DFT results

## NiCo$_{2}$Ge$_{2}$ [P4/mbm], at 10 GPa
GGA-PBEsol results
calculated band gap: 0.0 eV

## In$_{2}$Ga$_{3}$Al$_{2}$P$_{7}$ [R3m], -0.75% uniaxial strain parallel to [1$\bar{1}$00]
GGA-PBEsol results
volume: 22 Å³ per atom